DFT results

r2SCAN predicts that Pd at a Σ = 19 (116)[1-10] symmetric tilt GB in body-centred cubic Mo (A = 0.61 nm² per solute) (remark: only its sign was checked against measurements) has a Rice-Wang embrittlement energy per solute atom, signed negative for embrittlers and positive for cohesion enhancers, solute at its lowest-energy site on either fracture surface of -0.83 eV and a change in work of separation per unit area (solute at its most stable site on either fracture surface) of -0.22 J/m2.